r2SCAN+rVV10 with HSE06 band edges predicts that I4/mmm SrO2(001) on a P4_2/mnm SnO2(100) substrate, fit 2 has a valence-band edge of SrO2 above that of SnO2 of 2.72 eV and a conduction-band edge of SrO2 above that of SnO2 of 4.57 eV.